First-principles data

the gas-phase ion-pair formation e⁻ + TiCl3(NHtBu) → TiCl3⁻ + NHtBu⁺ (rearranged) + e⁻ was studied in B2GP-PLYP-D3(BJ)//ωB97X-D3(BJ) (remark: not checked against measurements), where its thermodynamic energy threshold E_thr at 0 K equals 6.53 eV. the gas-phase dissociative ionization e⁻ + SnCl(NMe2) → SnCl⁺ + NMe2 + 2 e⁻ was studied in ωB97M-V//ωB97X-D3(BJ) (remark: not checked against measurements), where its thermodynamic energy threshold E_thr at 0 K equals 9.88 eV. Within CCSD(T)//ωB97X-D3(BJ), the CH3CFCH3⁺ + F + 2e⁻ channel in electron ionization of gaseous CH3CF2CH3 (parent molecule: 2,2-difluoropropane) is found to have a thermodynamic energy threshold E_thr at 0 K of 12.36 eV. dissociative electron capture by HOCO in the gas phase giving CO + OH⁻ (parent molecule: hydroxyformyl radical) was studied in B2GP-PLYP-D3(BJ)//ωB97X-D3(BJ) (remark: not checked against measurements), where its thermodynamic energy threshold E_thr at 0 K equals -0.67 eV. the dipolar dissociation (DD) channel e⁻ + VO2 → O⁻ + [VO]⁺ + e⁻ (gas phase) was studied in B2GP-PLYP-D3(BJ)//ωB97X-D3(BJ) (remark: not checked against measurements), where its thermodynamic energy threshold E_thr at 0 K equals 11.60 eV. the gas-phase dissociative electron attachment e⁻ + AlCl2(NMe2) → AlCl2⁻ + NMe2 was studied in ωB97M-V//ωB97X-D3(BJ) (remark: not checked against measurements), where its thermodynamic energy threshold E_thr at 0 K equals 1.62 eV. the SH⁺ + Se + 2e⁻ fragmentation channel of gas-phase Se(SH) under electron ionization was studied in r2SCAN-D4//ωB97X-D3(BJ) (remark: not checked against measurements), where its thermodynamic energy threshold E_thr at 0 K equals 13.23 eV. the gas-phase dissociative ionization e⁻ + SeMe(vinyl) → Se(vinyl) + CH3⁺ + 2 e⁻ was studied in PBE0-D3(BJ)//ωB97X-D3(BJ) (remark: not checked against measurements), where its thermodynamic energy threshold E_thr at 0 K equals 12.56 eV.